Simulation summary

compound & system & theory & remark & atomic spin population (Voronoi partitioning) [electrons] \\
\hline
ferroelectric orthorhombic hafnia & pair made of a F atom occupying an O lattice site and a F atom occupying an O lattice site, charge +1, spin 1/2, on the O site with 3 Hf at a mean 2.10 Å and the O site with 3 Hf at a mean 2.10 Å, about C1 symmetry, nucleus: F with 3 Hf at 2.14 to 2.31 Å, part of the defect, 2.31 Å from the atom with the most spin & r²SCAN on HSE06 geometries & this charge is never the stable one; the electron may be partly the host's own & 0.068 \\